First-principles data

Compound & Space group & System & Method & Result \\
\hline
C$_3$Ge$_2$Sn$_3$ & Pm, monoclinic & uniaxial [100] strain of +0.75% & HSE06 hybrid DFT & density of states within about 0.2 eV of the Fermi level 0.022 states/eV per atom \\
Al$_4$CoCu$_5$ & P3m1, trigonal & - & r2SCAN meta-GGA & density 6.181 g/cm³; mean distance to the nearest neighbour 2.562 Å; lattice constant a 2.664 Å; lattice constant c 21.18 Å; mean distance from the Co site to its 12 nearest neighbours 2.604 Å \\